DFT results

Ag on Cd's site in Ag3BiCd2O6 (C2/m) was studied in r²SCAN with HSE06 band edges, where its (+1/0) defect level above the top of the valence band equals 0.59 eV and its (+1/0) defect level below the bottom of the conduction band equals 0.16 eV. Within r²SCAN+U, a (010)-oriented surface of V3FeO8 (Cm) (top layer V3FeO8, then V3FeO8, from the bulk band edges) is found to have an E_vac − E_VBM of 5.64 eV.